PET-OMat-S+D3(BJ) (machine-learned potential) gives Ga₃AlP₃As (R3m) (under biaxial strain of -1.5% in the (11-20) plane) an E_strain of 5.041 meV atom⁻¹ and a mean biaxial stress (tension positive) of -2.582 GPa.

PET-OMat-S (machine-learned potential) gives TiO₂(B) (C2/m) (under biaxial strain of -1.6% in the (001) plane) an E_strain of 6.671 meV atom⁻¹ and a mean biaxial stress (tension positive) of -5.436 GPa.

SevenNet-l3i5 (machine-learned potential) gives A15 Nb₃Os ([001] axis strained uniaxially by +1%) an E_strain of 0.809 meV atom⁻¹ and a σ (uniaxial, tension positive) of 1.485 GPa.

GGA-PBEsol predicts that an ultrathin sheet of Cu₂WS₄ (strained +2% along both in-plane axes) has an E_strain of 6.113 meV atom⁻¹ and an avg. in-plane σ_2D (tension > 0) of 1.219 N/m.

Stillinger-Weber (force field) gives cubic ZnS (under biaxial strain of +1.5% in the (001) plane) an E_strain of 2.254 meV atom⁻¹ and a mean biaxial stress (tension positive) of 1.217 GPa.

PET-OMat-S (machine-learned potential) gives cuprite Cu₂O ([001]–[110] shear strain: +4.5%) an E_strain of -0.661 meV atom⁻¹ and a τ of -0.498 GPa.

SevenNet-l3i5 (machine-learned potential) gives Sr2ZrRuO6 (P4/mmm) (-0.5% uniaxial strain along [001]) an E_strain of 0.274 meV atom⁻¹ and a σ (uniaxial, tension positive) of -1.291 GPa.

GFN1-xTB (tight binding) predicts that HfTi₆N₇ (I4/mmm) (under biaxial strain of +2% in the (001) plane) has an E_strain of 10.31 meV atom⁻¹ and a mean biaxial stress (tension positive) of 7.637 GPa.